Formula & Symmetry & Case & Functional & Remark & Result \\
\hline
hafnon (HfSiO$_4$) & - & Au at the Si position (Au$_{Si}$) & r²SCAN with HSE06 band edges & - & zero phonon line (hole capture at charge -2) 3.63 eV; relaxation energy (hole capture at charge -2) 0.94 eV; mean phonon energy (hole capture at charge -2) 64 meV; classical barrier to nonradiative capture (hole capture at charge -2) 1.94 eV; emission width at 300 K (hole capture at charge -2) 0.63 eV \\
hydroxylated β-Ga$_2$O$_3$(010) with 5.8 terminal and 5.8 bridging OH/nm² & - & reaction O-H* + Ga(acac)3 → O-Ga(acac)2* + Hacac (first ligand exchange), 1.37 nm² simulation cell & r²SCAN+rVV10 & not checked against measurements; a bond of the adsorbed molecule has already changed; that state lies past the path's highest saddle & adsorption energy before reaction (negative if bound) -1.49 eV \\
surface-fluorinated monoclinic HfO$_2$($\bar{1}$11) (F areal density 18.3 nm⁻²) & - & recoil ejection of HfF from the surface, 13.84 eV kick of the HfF group as a whole away from the surface along its normal, attached through 3 Hf-O and 4 Hf-F bonds, Hf 1.78 Å below the topmost atom, 1.31 nm² cell at 0 K, one trajectory, fragment = kicked atoms with any co-departing ligands, minus dropped ones & r²SCAN molecular dynamics & - & force pulling the departing fragment back (at 139.85 fs) -0.36 eV/Å; force pulling the departing fragment back (at 166.85 fs) 1.23 eV/Å; force pulling the departing fragment back (at 196.85 fs) 0.20 eV/Å; force pulling the departing fragment back (at 229.85 fs) -0.77 eV/Å \\
V on Si's site with added H near the interface of nitrided SiO2 on the polar faces of 4H-SiC & - & Si-face 4H-SiC(0001)/nitrided SiO$_2$ interface 1, 3.1 Å on the 4H-SiC side & r2SCAN & one site in one model; not checked against measurements & transition level above valence band of 4H-SiC (+2/+1) 0.59 eV; transition level above valence band of 4H-SiC (+1/0) 1.12 eV; transition level above valence band of 4H-SiC (0/-1) 1.71 eV; transition level above valence band of 4H-SiC (-1/-2) 2.10 eV \\
hydroxylated α-Al$_2$O$_3$(0001) slab carrying 15.3 bridging OH groups per square nanometer of surface & - & surface O atom (bonded to 2 Al, and to Al of the adsorbate; 0.1 Å below the adsorbate-free surface's top heavy atom; one of 2 alike) beside the adsorbed product of the step O-H* + O-AlMe2* → (O)2AlMe* + CH4 (earlier: AlMe3 monomer binds at O-H and loses Me as CH4), 0.73 nm⁻² coverage & HSE06 ΔSCF on r²SCAN+rVV10 geometries & its lab check passed, but had no case like this; the product may have lower forms & core-level O 1s binding energy (from the vacuum level of the adsorbate-free surface, calibrated to one measured line) 533.98 eV; core-level O 1s binding-energy shift (relative to the substrate's own line) -0.17 eV \\
a-Ta$_2$O$_5$ (4.7 OH/nm²) & - & C atom (in C6H16HfN2; bonded to 3 H and N; one of 2 alike) of the adsorbed product of the step O-H* + O-Hf(NEtMe)3* → (O)2Hf(NEtMe)2* + HNEtMe (earlier: Hf(NEtMe)4 binds at O-H and loses NEtMe as HNEtMe), 0.79 nm⁻² coverage & PBEsol ΔSCF on r²SCAN+rVV10 geometries & its lab check passed, but had no case like this; one small patch, and a learned potential made the glass; the surface is metastable, as it has a lower form; the product may have lower forms & core-level C 1s binding energy (from the vacuum level of the adsorbate-free surface, calibrated to one measured line) 290.31 eV \\
zinc-blende GaAs & F-43m & Be on Ga's site next to Se on As's site, in its lowest form at each charge & DD-r²SCAN & - & lowest principal value of the elastic dipole (positive if it expands the crystal) (charge 0) -4.7 eV; middle principal value of the elastic dipole (positive if it expands the crystal) (charge 0) -4.7 eV; highest principal value of the elastic dipole (positive if it expands the crystal) (charge 0) -4.4 eV \\
an O vacancy with added 2 H near the interface of amorphous HfO2 on monolayer WS2 & - & 1.1 Å into the amorphous HfO2 from interface 1 & HISS & one site in one model; the defect moves or rebonds away from this site; a lower structure may be missing; the passivant doesn't stay bonded at the defect; not checked against measurements & binding energy (positive if bound) relative to 2 free H atoms (Fermi level at the VBM of monolayer WS2) 7.92 eV; binding energy (positive if bound) relative to 2 free H atoms (Fermi level at mid-gap of monolayer WS2) 5.77 eV \\